First-principles data

Formula & Symmetry & Theory & Remark & InTe–InP mixing energy (Fm-3m endmembers as reference) [meV atom⁻¹] \\
\hline
tetragonal In2PTe & P4/mmm & LDA & doubtful: the cell and its end members may not have kept one structure & 118.8 \\